Calculated properties

Compound; Symmetry; Case; Functional; Result
Ag9Mg2Sr; R-3m; neutral Mg-site vacancy (VMg), 48-atom host supercell; optPBE-vdW; DOS within ~0.4 eV of EF 0.337 states/eV per atom
InHg2LiS4; Pmn2_1; -; r2SCAN0; calculated electronic band gap 2.7 eV